With LDA, we obtain for SrPd$_2$Si$_2$ (#139) a density of states within about 0.2 eV of the Fermi level of 0.570 states/eV per atom.

Calculations on Ti2InAlC (P4/mmm) (on the lattice of Sc2InAlC) with MS2 yield a density of states within about 0.2 eV of the Fermi level of 0.919 states/eV per atom.

With HSE12, we obtain for SrMgCuGa (#160) a density of states within about 0.2 eV of the Fermi level of 0.497 states/eV per atom.

With rMS-RPBEl, we obtain for LaCoNiAs$_2$ (#119) (uniaxial strain ∥ [001]: -3%, transverse dimensions constant) (remark: doubtful: it relaxed to a cell whose proportions differ from the given one's by over 8%) a density of states within about 0.2 eV of the Fermi level of 0.549 states/eV per atom, a spin polarisation near the Fermi level of -20.31 %, a largest spin moment on one atom of 1.256 μB, an energy relative to the unstrained cell of 5.693 meV/atom and a uniaxial stress, positive in tension of -3.350 GPa.

With vdW-DF, we obtain for MgTi2Ir3 (P4/mmm) a density of states within about 0.2 eV of the Fermi level of 0.593 states/eV per atom.

Calculations on VRh (#65) ((100) biaxial strain, ε = +4.5%) with HISS yield a density of states within about 0.2 eV of the Fermi level of 0.329 states/eV per atom, a mean Fermi velocity of 2.614 10⁵ m/s, an energy relative to the unstrained cell of 80.08 meV/atom and a mean in-plane stress, positive in tension of 19.88 GPa.

Calculations on Mn$_6$InGaC$_2$ (#225) (under uniaxial strain of +1% in the [001] direction) with r2SCAN yield a density of states within about 0.2 eV of the Fermi level of 0.426 states/eV per atom, a spin polarisation near the Fermi level of -44.28 %, a largest spin moment on one atom of 3.244 μB, an energy relative to the unstrained cell of 0.909 meV/atom and a uniaxial stress, positive in tension of 2.300 GPa.

Calculations on TaPd$_4$ (#87) with PBEsol yield a density of states within about 0.2 eV of the Fermi level of 0.822 states/eV per atom, a shear modulus (Hill average) of 78.51 GPa, a Young's modulus (Hill average) of 211.1 GPa, an elastic constant C11 of 310.6 GPa, an elastic constant C12 of 164.2 GPa and an elastic constant C13 of 197.3 GPa.

With LDA, we obtain for MoRu2 (P-6m2) a density of states within about 0.2 eV of the Fermi level of 0.904 states/eV per atom.

Calculations on CaYAu$_2$Ga$_4$ (#38) with AM05 yield a density of states within about 0.2 eV of the Fermi level of 0.247 states/eV per atom.

With WC, we obtain for Ti2Bi (I4/mmm) a density of states within about 0.2 eV of the Fermi level of 1.226 states/eV per atom.

With optB88-vdW, we obtain for ScAgPdIn (#119) (keeping the ScIrPdIn lattice) a density of states within about 0.2 eV of the Fermi level of 0.534 states/eV per atom and a mean Fermi velocity of 4.680 10⁵ m/s.